Simulation summary

Q: What does DFT-HSE06 give for Y(OH)S in P2_1/m?
A: The theoretical Eg (direct) is 4.16 eV.

Q: What does DFT-HSE06 give for Na2ThTeO6 in P2_1?
A: The theoretical Eg (direct) is 4.90 eV.

Task: estimate the r2SCAN+U result for CsFeF5 in P4/mmm.
Answer: theoretical Eg (direct) 1.77 eV

Q: What does DFT-HSE06 give for CsInSn2Se6 in P1?
A: The theoretical Eg (direct) is 2.24 eV.

Q: What does DFT-HSE06 give for KSbSe2 in C2/c?
A: The theoretical Eg (direct) is 2.01 eV.

Task: estimate the r2SCAN+U result for AlCrO3(AsO4) in P1.
Answer: theoretical Eg (direct) 2.22 eV

Task: estimate the HSEsol result for Li2CdAl2Te5 in P3m1.
Answer: theoretical Eg (direct) 1.13 eV, density 4.80 g/cc and formation energy ΔEcp relative to the most competing phases 128 meV atom⁻¹

Q: What does r2SCAN+rVV10 give for K2AgBSe4 in P-1?
A: The theoretical Eg (direct) is 1.83 eV.